First-principles data

When B4MoU (Cmmm) is calculated with PET-OMat-S (machine-learned potential), the heat of formation is -0.6 eV/atom.
When the (10-10) face of Al3RuTi2 (P6_3/mmc) (film thickness 8.8 Å) is calculated with GGA-PBEsol, the electron work function is 4.0 eV.
We ran GGA-PBEsol on germanium carbide (GeC) (P4_2/mnm) and found that its C33 is 425.5 GPa, its C44 is 123.4 GPa, its Voigt-Reuss-Hill Poisson ratio ν_VRH is 0.212, its empirically estimated Vickers hardness is 18.50 GPa, its polycrystalline P-wave velocity is 7.713 km/s and its isotropic aggregate V_S is 4.664 km/s.
When an Al_B center in B4BaPt4 (I4/m) (substitution level 1/12) is calculated with r2SCAN+SOC, the near-Fermi-level density of states (DOS, window half-width ≈ 0.4 eV) is 0.249 states/eV per atom.
We ran EAM (force field) on Al4Co (C2/m) and found that its V/N is 15 A^3/atom.
We ran BEEF-vdW on an As_Si center (6-fold site) in Si7Zr10 (P-31m) (substitution level 1/21) and found that its near-Fermi-level density of states (DOS, window half-width ≈ 0.4 eV) is 0.598 states/eV per atom.
We ran optB88-vdW on a neutral H vacancy (site 1 of 4) in ZnN2H4Te (P21) (32-atom cell) and found that its net spin magnetic moment per cell is 1 μB and its largest local magnetic moment (spin contribution) is 0.525 μB.
When Cu3PtRuTa (R3m) is calculated with MACE-MPA-0 (machine-learned potential), the incompressibility is 197 GPa.
When the (11-20) surface of CsTiO6I (P312) (7.8 Å film) is calculated with HSE, the ionization energy is 8.5 eV.
When the (010) face of Au2Ba8P (C2/m) (film thickness 9.9 Å) is calculated with MACE-MPA-0 (machine-learned potential), the E_surf is 0.2 J/m^2.
When the (110) face of Al5Cu4Rh (P4/m) (film thickness 18.6 Å) is calculated with vdW-DF-C09, the near-Fermi-level density of states (DOS, window half-width ≈ 0.2 eV) is 0.275 states/eV per atom.
When the (10-10) face of As2GaY6 (P-62m) (film thickness 20.3 Å) is calculated with GGA-PBEsol, the computed electronic band gap is 0.0 eV.
We ran HSE on a neutral Li_i center in Al4AsN2P (P3m1) (32 atoms/cell) and found that its near-Fermi-level density of states (DOS, window half-width ≈ 0.4 eV) is 0.109 states/eV per atom.
We ran GGA-PBEsol on the (110) face of Ag2AlCu (P4mm) (film thickness 8.5 Å) (remark: doubtful) and found that its near-Fermi-level density of states (DOS, window half-width ≈ 0.2 eV) is 0.354 states/eV per atom.
When C6Cr23 (Fm-3m) is calculated with MS-B86bl, the near-Fermi-level density of states (DOS, window half-width ≈ 0.4 eV) is 0.789 states/eV per atom.
When the (001) face of scheelite-type IO4Rb (film thickness 6.5 Å) is calculated with SCAN, the computed E_g (direct) is 3.510 eV.